Simulation summary

B2 nickel monosilicide by r²SCAN => crystallographic density D_x 6.57 g cm⁻³, ΔE vs. competing phases 239 meV atom⁻¹, cohesion energy 4.90 eV/atom, DOS(E_F) 0.21 per eV per atom [experimental value: NiSi (B31 (MnP type), Pnma): density = 5.86 g/cm³]
Nb3GaN in Cmcm, #63 by r²SCAN => crystallographic density D_x 8.29 g cm⁻³, ΔE vs. competing phases 8 meV atom⁻¹, cohesion energy 6.19 eV/atom, DOS(E_F) 0.45 per eV per atom
YInTe2 in R-3m, #166 by r²SCAN => crystallographic density D_x 5.59 g cm⁻³, ΔE vs. competing phases 22 meV atom⁻¹, cohesion energy 3.92 eV/atom
Ba3In2O6 in I4/mmm, #139 by r²SCAN => crystallographic density D_x 6.40 g cm⁻³, ΔE vs. competing phases -16 meV atom⁻¹, cohesion energy 4.94 eV/atom
Ba4Sn2Bi5 in P2/m, #10 by r2SCAN+rVV10 => crystallographic density D_x 7.37 g cm⁻³, ΔE vs. competing phases 38 meV atom⁻¹, cohesion energy 3.41 eV/atom, DOS(E_F) 0.46 per eV per atom
Dy2RhGa3 in Cm, #8 by r²SCAN => crystallographic density D_x 9.04 g cm⁻³, ΔE vs. competing phases 43 meV atom⁻¹, DOS(E_F) 0.55 per eV per atom
Ba2PbBiO6 in C2/m, #12 by r²SCAN => crystallographic density D_x 8.06 g cm⁻³, ΔE vs. competing phases 1 meV atom⁻¹, cohesion energy 4.56 eV/atom, DOS(E_F) 0.09 per eV per atom
orthorhombic perovskite praseodymium indate by r2SCAN+rVV10 => crystallographic density D_x 7.34 g cm⁻³, ΔE vs. competing phases -38 meV atom⁻¹
neodymium gallium oxide (NdGaO3) in Pnma, #62 by r²SCAN => crystallographic density D_x 7.49 g cm⁻³, ΔE vs. competing phases 0 meV atom⁻¹ [experimental value: density = 7.561 g/cm³ (perovskite, from unit-cell volume)]
Sr4Zr3O10 in Fmm2 by r²SCAN => crystallographic density D_x 5.18 g cm⁻³, ΔE vs. competing phases 40 meV atom⁻¹, cohesion energy 6.56 eV/atom
Ti2PtN in Cmcm, #63 by r²SCAN => crystallographic density D_x 10.02 g cm⁻³, ΔE vs. competing phases 22 meV atom⁻¹, cohesion energy 6.41 eV/atom, DOS(E_F) 0.46 per eV per atom
kesterite-type Ag2ZnGeS4 by r²SCAN => crystallographic density D_x 4.66 g cm⁻³, ΔE vs. competing phases -19 meV atom⁻¹, cohesion energy 3.33 eV/atom [experimental value: Ag2ZnGeS4 (tetragonal): density = 4.6799 g/cm³ (calculated from X-ray lattice parameters)]